Within PBE, wurtzite gallium monophosphide (P6_3mc, #186) (-1.2% [11-20] uniaxial strain) is found to have a mean transverse strain of 0.245 %.
Within LDA, Zr2Fe3Ge (P63/mmc) (-2.4% biaxial strain in the (0001) plane) is found to have a calculated band gap of 0.00 eV.
Co2Pt5NiSi8 (Cm, #8) (+2% [100] uniaxial strain) was studied in MACE-MPA-0 (machine-learned potential), where its volume equals 14.1 Å³/atom.
Ag3IBr2 (P-3m1, #164) was studied in r²SCAN (remark: without LO-TO splitting), where its top optical phonon equals 125 cm-1.
InGaO3 (R-3, #148) was studied in r²SCAN, where its energy of formation equals -1.93 eV/atom.
Within r²SCAN+D3(BJ), SnSSe (P3m1) (P3m1 order with 20% unlike pairs) is found to have an energy relative to the P3m1 order with 40% unlike pairs of -0.108 meV/atom.
Within HSE06@PBE, ordered Ba0.5Ca1.5AlNbO6 (I4mm, #107) is found to have a calculated smallest direct gap of 2.977 eV.
Within PBEsol, ordered In0.5Al0.5As0.5Sb0.5 (P3m1, #156) is found to have a volume of 28.7 Å³/atom.
Within PET-OMat-S (machine-learned potential), PbSnSTe (R3m, #160) (-1.2% equibiaxial strain in (11-20)) is found to have a volume of 29.6 Å³/atom.
ordered La2Hf0.5Ti1.5O7 (R-3m, #166) (-3.6% equibiaxial strain in (0001)) was studied in r²SCAN0, where its calculated band gap equals 5.62 eV.
Within PBE, YSc3InN5 (Imm2, #44) is found to have a hole mass (harmonic mean over directions) of 0.453 m_e.
Cs2FCl (R-3m, #166) (+2.4% equibiaxial strain in (0001)) was studied in PBEsol, where its volume equals 33.4 Å³/atom.
An atomically thin sheet of Hf2TaS2Se4 (in-plane εxx = εyy = +1.5%) was studied in PBEsol, where its mean distance to the nearest neighbour equals 2.566 Å, its height between the outermost atoms equals 3.212 Å, its shortest distance from Ta to its first shell of neighbours equals 2.466 Å and its longest distance from Ta to its first shell of neighbours equals 2.615 Å.
Within LDA, corundum-type dititanium trioxide (+2% equibiaxial strain in (10-10)) (remark: doubtful) is found to have a density of states within about 0.2 eV of the Fermi level of 0.487 states/eV per atom.
CaFeSi2O6 (C2/c, #15) (spin-polarized, FM) was studied in r²SCAN, where its largest spin moment on one atom equals 3.662 μB.
Within PBEsol, CsCl-type PdLi (Pm-3m, #221) (remark: without LO-TO splitting) is found to have a top optical phonon of 396 cm-1.
ordered LiTa0.5Nb0.5O3 (R-3, #148) (-0.75% [0001] uniaxial strain) was studied in PBE, where its mean transverse strain equals 0.232 %.
zeta-diniobium pentoxide was studied in PBE0@PBE, where its calculated band gap equals 5.27 eV. As measured, Nb2O5 (amorphous) has a band gap of 3.4 eV.
Within SevenNet-l3i5 (machine-learned potential), CoNi3GeSi3 (Pm) is found to have a bulk modulus of 173 GPa.
An atomically thin sheet of copper monoxide (CuO) (in the unit cell of SnO) was studied in MS2, where its work function equals 4.50 eV.
Within r²SCAN, 4H-zinc monosulfide (P63mc configuration 1 prior to optimization) is found to have a calculated band gap of 2.76 eV. Measurements on ZnS (P63mc) find a band gap of 3.85 eV (4H).
Within PBEsol, AgCu3As4S4 (Pm, #6) (-2% equibiaxial strain in (001)) is found to have a lattice constant a of 5.384 Å, a lattice constant b of 3.718 Å, a lattice constant c of 11.64 Å, a density of 5.176 g/cm³, a mean distance to the nearest neighbour of 2.272 Å and a shortest distance from Cu to its first shell of neighbours of 2.238 Å.
Within r²SCAN, Li2MnN2 (P-3m1) (-1.5% uniaxial strain along [1-100]) is found to have a volume of 8.2 Å³/atom.
TiPtSe4 (P-3m1, #164) was studied in rev-vdW-DF2, where its density of states within about 0.2 eV of the Fermi level equals 0.296 states/eV per atom.